r²SCAN run on TiNb6Ga (Amm2), Mn substituting for Ti, 1 in 4 finished: electronic density of states near the Fermi level (within about 0.4 eV) = 0.976 states/eV per atom
DFT-LDA run on GaAl2N2P (P3m1), neutral P interstitial, 24-atom cell finished: electronic density of states near the Fermi level (within about 0.4 eV) = 0.088 states/eV per atom
HSE run on CrPt6In (P4/mmm), Pb substituting for In, 1 in 4 finished: electronic density of states near the Fermi level (within about 0.4 eV) = 0.552 states/eV per atom, spin polarisation in the vicinity of the Fermi level = 38.87 %, net magnetic moment of the simulation cell (spin only) = 7.981 μ_B, maximum spin magnetic moment on a single atom = 3.223 μ_B
r2SCAN+rVV10 run on trigonal In3Ca9N2 (P-3m1), neutral missing In atom (v_{In}) (site 2 of 2), 28 atoms per supercell (remark: doubtful: the average over energy may be far from the value at the Fermi level itself, and can even change the other way) finished: electronic density of states near the Fermi level (within about 0.4 eV) = 0.633 states/eV per atom
v2-sregTM run on RuNiAl12 (Amm2), neutral Ru-on-Al antisite (next to 10 Al and 1 Ru), 42-atom cell finished: electronic density of states near the Fermi level (within about 0.4 eV) = 0.369 states/eV per atom
HSE run on orthorhombic Pt2ZrHfLa2 (Ibam) finished: electronic density of states near the Fermi level (within about 0.4 eV) = 0.704 states/eV per atom
v2-sregTM run on Zr2InAl (P4/mmm) finished: electronic density of states near the Fermi level (within about 0.4 eV) = 0.667 states/eV per atom
GGA-PBEsol run on tetragonal Rh9TaSc2 (P4/mmm), neutral missing Sc atom (v_{Sc}), 48 atoms per supercell finished: electronic density of states near the Fermi level (within about 0.4 eV) = 0.928 states/eV per atom
r2SCAN-L run on monoclinic Pd3Cu2AuPt2 (C2/m) finished: electronic density of states near the Fermi level (within about 0.4 eV) = 0.896 states/eV per atom
GGA-PBEsol run on tetragonal Sn4InPd3La2 (P-4m2) finished: electronic density of states near the Fermi level (within about 0.4 eV) = 0.397 states/eV per atom
r²SCAN run on triclinic Mo3TaTi4C6 (P1) finished: electronic density of states near the Fermi level (within about 0.4 eV) = 0.416 states/eV per atom, mixing energy relative to Ti2Ta2C3 and Ti2Mo2C3 in the C2/m structure = 1.743 meV/atom
GGA-PBEsol run on IrGe4 (P3121), Bi substituting for Ge (site 2 of 3), 1 in 24 finished: electronic density of states near the Fermi level (within about 0.4 eV) = 0.228 states/eV per atom
GGA-PBEsol run on tetragonal Au4Pd2Ca (I4/mmm), substitutional Cd on the Au site (Cd_{Au}), site fraction 1/16 finished: electronic density of states near the Fermi level (within about 0.4 eV) = 0.351 states/eV per atom
GGA-PBEsol run on trigonal Ti3Hf3GeSi2 (P31m) finished: electronic density of states near the Fermi level (within about 0.4 eV) = 0.671 states/eV per atom
r2SCAN+D3(BJ)-ATM run on tetragonal MoVTa4 (I4/mmm) finished: electronic density of states near the Fermi level (within about 0.4 eV) = 1.189 states/eV per atom, mixing energy relative to Ta2Mo and Ta2V in the P4/mmm structure = 4.458 meV/atom
LAK run on hexagonal Al2Pt3Sr (P6/mmm) finished: electronic density of states near the Fermi level (within about 0.4 eV) = 0.285 states/eV per atom